Simulation summary

CoIrO₄ (Cmmm, No. 65)
functional: HSE06
calculated least direct gap: 0.79 eV

Br₈CrLi₆ (I4/mmm, No. 139)
functional: HSE06
calculated least direct gap: 2.73 eV

C2H4AlCl4Cu (Pna21)
functional: HSE06
calculated least direct gap: 5.39 eV
calculated band gap with spin-orbit coupling: 5.34 eV

CeNa₂PmS₄ (P2/m, No. 10)
functional: HSE06
remark: 4f levels left out
calculated least direct gap: 2.79 eV

CoH₃Lu (Cmcm, No. 63)
functional: HSE06
calculated least direct gap: 1.01 eV

CaISn (R3̄m, No. 166)
functional: HSE06
calculated least direct gap: 1.35 eV
calculated band gap with spin-orbit coupling: 0.84 eV
calculated least direct gap with spin-orbit coupling: 1.22 eV

Cu2MoSe4 (P-42m)
functional: HSE06
calculated least direct gap: 1.81 eV
calculated band gap with spin-orbit coupling: 1.31 eV

CaO₈P₂Pd (P3̄, No. 147)
functional: HSE06
calculated least direct gap: 3.29 eV
calculated band gap with spin-orbit coupling: 3.16 eV

C₁₄H₂₀O₂S (P1, No. 1)
functional: HSE06
calculated least direct gap: 4.45 eV
calculated band gap with spin-orbit coupling: 4.45 eV

BaSrMgSe3 (Pnma)
functional: HSE06
calculated least direct gap: 3.03 eV
calculated band gap with spin-orbit coupling: 2.92 eV
calculated least direct gap with spin-orbit coupling: 2.92 eV

SrSF (Cmce)
functional: GW (G₀W₀@r²SCAN)
calculated least direct gap: 4.39 eV
quasiparticle weight at valence top: 0.79
quasiparticle weight at conduction bottom: 0.80
calculated band gap with spin-orbit coupling: 3.88 eV
calculated least direct gap with spin-orbit coupling: 4.39 eV

BiSe₃Y (P2₁/m, No. 11)
functional: HSE06
calculated least direct gap: 1.96 eV
calculated band gap with spin-orbit coupling: 1.05 eV
calculated least direct gap with spin-orbit coupling: 1.28 eV